Calculated properties

compound, symmetry, experiment, theory, remark, result
Mn7As4, P-6m2, -, PET-OMat-S (machine-learned potential), -, Hill shear modulus 39.60 GPa; modulus of elasticity (Hill average) 105.7 GPa; elastic stiffness coefficient c11 164.7 GPa; elastic stiffness coefficient c12 86.93 GPa; elastic stiffness coefficient c13 79.42 GPa; elastic stiffness coefficient c33 143.4 GPa
rhombohedral In5Ga2PSb6, No. 160, -, SevenNet-l3i5+D3(BJ) (machine-learned potential), -, Hill shear modulus 14.39 GPa; modulus of elasticity (Hill average) 38.40 GPa; elastic stiffness coefficient c11 59.19 GPa; elastic stiffness coefficient c12 29.12 GPa; elastic stiffness coefficient c13 25.94 GPa; elastic stiffness coefficient c33 66.94 GPa
orthorhombic SrEuAu2Zn4Ge2, No. 38, -, MACE-MPA-0 (machine-learned potential), -, "Hill shear modulus 24.47 GPa; modulus of elasticity (Hill average) 65.18 GPa; maximum phonon frequency at Γ (simulation cell) 198.6 cm⁻¹; E_mix (ref. EuAuZn2Ge and SrAuZn2Ge, both I4mm) 2.106 meV atom⁻¹; ν_H 0.332; longitudinal acoustic velocity (polycrystalline average) 3.433 km/s"
Mg5BeNiO8, Immm, -, DFT-HSE06, -, Hill shear modulus 104.1 GPa; modulus of elasticity (Hill average) 256.8 GPa; ν_H 0.234; longitudinal acoustic velocity (polycrystalline average) 8.816 km/s; S-wave velocity of the polycrystalline material 5.198 km/s; Debye temperature from elastic constants 820.9 K
monoclinic Au8In, No. 12, -, PET-MAD-S 1.6 (machine-learned potential), -, Hill shear modulus 17.69 GPa; modulus of elasticity (Hill average) 50.38 GPa; ν_H 0.424; longitudinal acoustic velocity (polycrystalline average) 2.801 km/s; S-wave velocity of the polycrystalline material 1.016 km/s; Debye temperature from elastic constants 130.6 K
monoclinic Na3LiN12, No. 12, -, PET-MAD-S 1.6 (machine-learned potential), -, "Hill shear modulus 12.62 GPa; modulus of elasticity (Hill average) 32.78 GPa; maximum phonon frequency at Γ (simulation cell) 2201 cm⁻¹; E_mix (ref. LiN3 and NaN3, both C2/m) 10.60 meV atom⁻¹; ν_H 0.299; longitudinal acoustic velocity (polycrystalline average) 4.793 km/s"
hexagonal CoCuSn2, No. 187, -, PET-OMat-S (machine-learned potential), -, Hill shear modulus 32.26 GPa; modulus of elasticity (Hill average) 86.43 GPa; elastic stiffness coefficient c11 115.2 GPa; elastic stiffness coefficient c12 75.42 GPa; elastic stiffness coefficient c13 72.44 GPa; elastic stiffness coefficient c33 138.8 GPa
triclinic Cs4IrS2O2, No. 2, -, SevenNet-0 (machine-learned potential), -, Hill shear modulus 7.75 GPa; modulus of elasticity (Hill average) 20.43 GPa; maximum phonon frequency at Γ (simulation cell) 742.5 cm⁻¹; ν_H 0.318; longitudinal acoustic velocity (polycrystalline average) 2.460 km/s; S-wave velocity of the polycrystalline material 1.271 km/s
cubic BaSrCrNbO6, No. 216, -, DFT-HSE06, not the ground state, Hill shear modulus 112.9 GPa; modulus of elasticity (Hill average) 279.5 GPa; max. atomic spin moment m_s 2.812 μB; ν_H 0.238; longitudinal acoustic velocity (polycrystalline average) 7.307 km/s; S-wave velocity of the polycrystalline material 4.284 km/s
orthorhombic PtAgGa2, No. 26, -, DFT-r2SCAN, -, Hill shear modulus 40.73 GPa; modulus of elasticity (Hill average) 108.6 GPa; ν_H 0.333; longitudinal acoustic velocity (polycrystalline average) 3.853 km/s; S-wave velocity of the polycrystalline material 1.927 km/s; Debye temperature from elastic constants 251.6 K
orthorhombic Ca4AgCuN2, No. 38, -, PET-OMAD-S (machine-learned potential), -, Hill shear modulus 30.97 GPa; modulus of elasticity (Hill average) 77.47 GPa; ν_H 0.251; longitudinal acoustic velocity (polycrystalline average) 4.886 km/s; S-wave velocity of the polycrystalline material 2.817 km/s; Debye temperature from elastic constants 348.2 K
orthorhombic Mg2GaBiN4, No. 26, -, PET-OMAD-S+D3(BJ) (machine-learned potential), -, Hill shear modulus 59.75 GPa; modulus of elasticity (Hill average) 155.1 GPa; maximum phonon frequency at Γ (simulation cell) 681.2 cm⁻¹; ν_H 0.298; longitudinal acoustic velocity (polycrystalline average) 5.877 km/s; S-wave velocity of the polycrystalline material 3.155 km/s
tetragonal CuHg2GaS4, No. 82, -, SevenNet-0 (machine-learned potential), -, Hill shear modulus 18.22 GPa; modulus of elasticity (Hill average) 49.51 GPa; elastic stiffness coefficient c11 74.11 GPa; elastic stiffness coefficient c12 51.47 GPa; elastic stiffness coefficient c13 50.96 GPa; elastic stiffness coefficient c33 69.69 GPa
Sr2PAt, R-3m, -, DFT-PBEsol, -, Hill shear modulus 18.72 GPa; modulus of elasticity (Hill average) 46.74 GPa; elastic stiffness coefficient c11 61.70 GPa; elastic stiffness coefficient c12 17.51 GPa; elastic stiffness coefficient c13 18.85 GPa; elastic stiffness coefficient c33 46.92 GPa
Mg4Ag2InGaS8, Amm2, -, PET-OMat-S (machine-learned potential), -, "Hill shear modulus 18.42 GPa; modulus of elasticity (Hill average) 49.63 GPa; maximum phonon frequency at Γ (simulation cell) 347.7 cm⁻¹; E_mix (ref. Mg2AgInS4 and Mg2AgGaS4, both I-42m) 3.306 meV atom⁻¹; ν_H 0.347; longitudinal acoustic velocity (polycrystalline average) 4.846 km/s"
tetragonal FeCoNi, No. 123, "FeCoNi (Fm-3m): shear modulus 60 GPa (polycrystal); FeCoNi (fcc, Fm-3m): Young's modulus 162.3 GPa (tensile test)", MEAM (force field), -, Hill shear modulus 73.68 GPa; modulus of elasticity (Hill average) 196.5 GPa; elastic stiffness coefficient c11 355.1 GPa; elastic stiffness coefficient c12 85.64 GPa; elastic stiffness coefficient c13 148.0 GPa; elastic stiffness coefficient c33 294.6 GPa
tetragonal K3InBr4, No. 139, -, MACE-MPA-0 (machine-learned potential), -, Hill shear modulus 6.73 GPa; modulus of elasticity (Hill average) 17.63 GPa; elastic stiffness coefficient c11 32.21 GPa; elastic stiffness coefficient c12 7.46 GPa; elastic stiffness coefficient c13 6.99 GPa; elastic stiffness coefficient c33 31.23 GPa
monoclinic Pt9Ag5Au, No. 8, -, EAM (force field), -, "Hill shear modulus 51.16 GPa; modulus of elasticity (Hill average) 141.1 GPa; maximum phonon frequency at Γ (simulation cell) 191.0 cm⁻¹; E_mix (ref. Pt3Au2 and Pt3Ag2, both R-3m) -3.626 meV atom⁻¹; ν_H 0.379; longitudinal acoustic velocity (polycrystalline average) 3.830 km/s"
monoclinic TiPtCo2, No. 11, -, PET-OMat-S (machine-learned potential), -, Hill shear modulus 76.04 GPa; modulus of elasticity (Hill average) 200.1 GPa; maximum phonon frequency at Γ (simulation cell) 244.4 cm⁻¹; ν_H 0.316; longitudinal acoustic velocity (polycrystalline average) 4.961 km/s; S-wave velocity of the polycrystalline material 2.574 km/s
monoclinic Ru6Pt, No. 12, -, PET-OMAD-S (machine-learned potential), -, Hill shear modulus 194.0 GPa; modulus of elasticity (Hill average) 483.3 GPa; ν_H 0.246; longitudinal acoustic velocity (polycrystalline average) 6.407 km/s; S-wave velocity of the polycrystalline material 3.721 km/s; Debye temperature from elastic constants 515.4 K
tetragonal Ti8In, No. 139, -, PET-MAD-S 1.6 (machine-learned potential), -, Hill shear modulus 46.71 GPa; modulus of elasticity (Hill average) 121.3 GPa; elastic stiffness coefficient c11 176.8 GPa; elastic stiffness coefficient c12 37.05 GPa; elastic stiffness coefficient c13 86.87 GPa; elastic stiffness coefficient c33 127.5 GPa
monoclinic NbWGe2Si2, No. 12, -, SevenNet-l3i5 (machine-learned potential), -, Hill shear modulus 94.22 GPa; modulus of elasticity (Hill average) 241.0 GPa; ν_H 0.279; longitudinal acoustic velocity (polycrystalline average) 5.901 km/s; S-wave velocity of the polycrystalline material 3.267 km/s; Debye temperature from elastic constants 439.5 K
Y3CuAg2, P4/mmm, -, DFT-PBEsol, -, Hill shear modulus 33.40 GPa; modulus of elasticity (Hill average) 87.43 GPa; elastic stiffness coefficient c11 113.8 GPa; elastic stiffness coefficient c12 53.42 GPa; elastic stiffness coefficient c13 60.55 GPa; elastic stiffness coefficient c33 110.3 GPa
tetragonal CrMnAl, No. 107, -, MACE-MPA-0 (machine-learned potential), -, Hill shear modulus 98.90 GPa; modulus of elasticity (Hill average) 243.3 GPa; elastic stiffness coefficient c11 267.7 GPa; elastic stiffness coefficient c12 91.42 GPa; elastic stiffness coefficient c13 95.84 GPa; elastic stiffness coefficient c33 251.3 GPa